When La substituting for Cu at the unstable stacking fault for 1/6[11-2] slip on (111) in copper (Cu) (Fm-3m, No. 225) is calculated with PBEsol on r2SCAN geometries (remark: not checked against measurements), the segregation energy (on the site nearest the fault plane, negative if bound) is -0.308 eV.
We ran r2SCAN (VASP) on Hf occupying the Si lattice site at a (4,4)-type quadruple Shockley fault lying in the (0001) plane of silicon carbide (SiC) (P63mc, No. 186) (4H polytype, Zhdanov notation read towards the Si face, charge state 0) (remark: not checked against measurements) and found that its segregation energy (on the site nearest the fault plane, negative if bound, from the bulk's cubic site) is 0.225 eV and its segregation energy (on the lowest site near the fault, negative if bound, from the bulk's cubic site) is 0.010 eV.
We ran PBEsol on rescaled r2SCAN geometries (VASP) on gallium on a silicon site at a coherent twin boundary (CTB) on (111) in silicon (Si) (Fd-3m, No. 227) (defect charge 0, associated charge carrier included, high-doping limit) (remark: not checked against measurements) and found that its segregation energy (on the site nearest the fault plane, negative if bound) is -0.056 eV.
When a single Co dopant replacing a host atom 2.4 Å under the Al(111) surface is calculated with r2SCAN+rVV10 on rescaled rev-vdW-DF2 geometries (remark: the same calculation in rev-vdW-DF2 missed its lab check on pure metals; a lower magnetic state may have been missed; reference state: a lower magnetic state may have been missed), the segregation energy (from the like site 4.7 Å deep, negative if this site is favored) is 0.10 eV.
We ran r2SCAN+rVV10 on rescaled rev-vdW-DF2 geometries on the Ni_Co defect 0.9 Å beneath the Co/Si-terminated (100) surface of CoSi (remark: the same calculation in rev-vdW-DF2 missed its lab check on pure metals; the slab may have a lower magnetic state) and found that its segregation energy (from the like site 4.3 Å deep, negative if this site is favored) is -0.07 eV.
When Sn on Ru's site at the coherent twin boundary on (10-11) in Ru (P63/mmc) is calculated with PBEsol on r2SCAN geometries (remark: not checked against measurements), the segregation energy (on the tighter site in the fault plane, negative if bound) is -0.192 eV and the segregation energy (on the lowest site near the fault, negative if bound) is -0.197 eV.
When interstitial Fe at the coherent twin boundary on (111) in Ge (Fd-3m) (charge 0) is calculated with PBEsol on rescaled r2SCAN geometries (VASP) (remark: not checked against measurements), the segregation energy (on the lowest site in the fault, negative if bound) is -0.173 eV.
When thallium on an indium site at a coherent twin boundary (CTB) on (111) in indium arsenide (InAs) (F-43m, No. 216) (rotational twin, charge state 0) is calculated with PBEsol on r2SCAN geometries (remark: not checked against measurements), the segregation energy (on the site nearest the fault plane, negative if bound) is -0.003 eV.
When substitutional Sb on the Ga site at the (10-10) IDB* in gallium nitride (GaN) (P63mc, No. 186) (net charge 0 e) is calculated with r²SCAN (remark: not checked against measurements), the segregation energy (on the site nearest the fault plane, negative if bound) is -0.468 eV.
When interstitially incorporated copper at the (10-10)-plane IDB* between inversion domains in zinc oxide (ZnO) (P63mc, No. 186) (net charge +1 e) is calculated with PBEsol on r2SCAN geometries (remark: not checked against measurements), the segregation energy (on the lowest site in the fault, negative if bound) is -0.823 eV.